Computed values

We ran SG4 on Zr3Ga (space group Pm-3n) (remark: without LO-TO splitting) and found that its highest-frequency Γ mode without LO–TO splitting is 251 cm^-1. We ran MACE-MPA-0 (machine-learned potential) on V2IrCu (space group P4/mmm) and found that its lowest zone-centre optic mode frequency (negative when imaginary) is 76.98 cm^-1. When PdAg (space group Fd-3m) is calculated with EAM (force field), the cell volume per atom is 15.7 Å^3/atom. We ran PBEsol on La3AlO (space group Pm-3m) and found that its formation enthalpy is -1.37 eV/atom. We ran AM05 on ordered Al0.8Ga0.2N (space group Immm) and found that its calculated minimum vertical band gap is 3.399 eV. We ran SevenNet-0 (machine-learned potential) on CdIn4P4Se (space group R3m) (applied [1-100]–[11-20] shear of +2.4%) and found that its lowest zone-centre optic mode frequency (negative when imaginary) is 28.69 cm^-1. When MgAu2Sn (space group Fm-3m) is calculated with WC, the electronic density of states near the Fermi level (within about 0.2 eV) is 0.285 states/eV per atom and the avg. Fermi velocity vF is 11.14 10⁵ m/s. When MgSb2O6 (space group C2/m) is calculated with r²SCAN+D3(BJ), the hole effective mass (harmonic mean over directions) is 3.726 m₀. We ran WC on ZrGeO4 (space group Cmmm) (at a pressure of 4 GPa) and found that its calculated minimum vertical band gap is 1.443 eV. We ran r²SCAN on Hf2Zr2CN3 (space group P3m1) and found that its intrinsic resistivity at 300 K is 25.2 μΩ-cm. We ran PBEsol on RbAgH2Br4 (space group I222) and found that its lowest zone-centre optic mode frequency (negative when imaginary) is 23.79 cm^-1, its average high-frequency dielectric constant is 3.395 and its n_avg (long-wavelength limit, mean over directions) is 1.843. We ran PBEsol on AcLuTe3 (space group Cmcm) and found that its lowest zone-centre optic mode frequency (negative when imaginary) is 42.54 cm^-1. We ran PBEsol on Lu2YAlO6 (space group R-3) and found that its elastic modulus C13 is 56.55 GPa, its elastic modulus C33 is 208.4 GPa, its elastic modulus C44 is 51.70 GPa, its isotropic Poisson ratio (VRH) is 0.280, its speed of sound (longitudinal, polycrystalline) is 5.636 km/s and its transverse wave speed cT in a polycrystalline solid is 3.118 km/s. When Ca2Fe2OS2F2 (space group I4/mmm) is calculated with r²SCAN, the lowest zone-centre optic mode frequency (negative when imaginary) is 18.74 cm^-1. We ran r²SCAN on TiIrRhPb (space group I-4m2) and found that its cell volume per atom is 16.3 Å^3/atom. We ran HSE06 on Sn2Pb3GeTe6 (space group P1) and found that its calculated band gap Eg is 0.93 eV. When MgLa2Y (space group P4mm) is calculated with r²SCAN, the a-axis length is 3.776 angstrom, the unit-cell edge length c is 9.213 angstrom, the density ρ is 4.944 g/cm³ and the nearest-neighbor distance averaged over all atoms is 3.425 angstrom. When NiZnAs (space group F-43m) is calculated with OFR2, the electronic density of states near the Fermi level (within about 0.2 eV) is 0.427 states/eV per atom and the avg. Fermi velocity vF is 6.772 10⁵ m/s. When Fr2AgYBr2Cl4 (space group I4/mmm) is calculated with PBEsol, the lowest zone-centre optic mode frequency (negative when imaginary) is 14.97 cm^-1, the average high-frequency dielectric constant is 3.561, the n_avg (long-wavelength limit, mean over directions) is 1.887 and the extraordinary minus ordinary refractive index is 0.050. In the lab, unstrained C (diamond, Fd-3m) shows a thermal conductivity of 2000 W/(m K) (type I). We ran PET-OMAD-S (machine-learned potential) on C (space group Fd-3m) (+4.5% shear strain between [110] and [001]) and found that its κl,avg (300 K) is 1981 W/m·K and its mean κ_lat of the monoisotopic crystal at T = 300 K is 2640 W/m·K. We ran HSE06 on Mn2FeZn (space group P4/mmm) (remark: doubtful: it relaxed to a cell whose proportions differ from the given one's by over 8%; without LO-TO splitting) and found that its highest-frequency Γ mode without LO–TO splitting is 243 cm^-1. When F (space group R-3m) is calculated with rVV10, the calculated band gap Eg is 1.80 eV. When LaRuSi3 (space group I4mm) is calculated with r²SCAN, the cell volume per atom is 18.1 Å^3/atom. When PtPdSe4 (space group P21/c) is calculated with mBEEF, the calculated band gap Eg is 0.56 eV. We ran PET-OMat-S (machine-learned potential) on HfCoGe2 (space group P4/nmm) (remark: without LO-TO splitting) and found that its highest-frequency Γ mode without LO–TO splitting is 291 cm^-1. We ran r²SCAN on Na2MnSnTe4 (space group P-4) (remark: doubtful: it relaxed to a cell whose proportions differ from the given one's by over 8%) and found that its cell volume per atom is 36.9 Å^3/atom. We ran HSEsol on ordered InP0.5As0.5 (space group P3m1) (biaxial ε∥ = +2.4%, (0001) plane) and found that its calculated minimum vertical band gap is 0.594 eV. We ran PET-OMAD-S (machine-learned potential) on Ge3Sn6C (space group R3m) and found that its formation enthalpy is 0.34 eV/atom. We ran r²SCAN on Sn2ClF5 (space group I4mm) (remark: without LO-TO splitting) and found that its highest-frequency Γ mode without LO–TO splitting is 545 cm^-1. We ran HSE06 on Heusler TiFe2Sn and found that its calculated band gap Eg is 1.62 eV. We ran r²SCAN on Ti8Mo2NiPt (space group I4/mmm) (biaxial ε∥ = -0.75%, (100) plane) (remark: without LO-TO splitting) and found that its highest-frequency Γ mode without LO–TO splitting is 295 cm^-1. We ran B3LYP on RbRhTe2 (space group P-3m1) and found that its calculated minimum vertical band gap is 1.986 eV.